{"compound": "PtSSe (Se-Pt-S from the bottom) on HfS2 bilayer as its top layer slides from the AbC AbC into the AbC BcA stacking", "system": "sites labeled bottom to top, uppercase for anions and lowercase for cations, strained to the same lattice parameter", "method": "HSE06-D3(BJ) on r2SCAN+rVV10 geometries", "remark": "not checked against measurements", "shift in the vacuum electrostatic potential step, Δ(V_above − V_below) [mV]": 48.4, "switchable 2D polarisation (half the magnitude of the change in vertical dipole per unit area) [pC/m]": 0.214}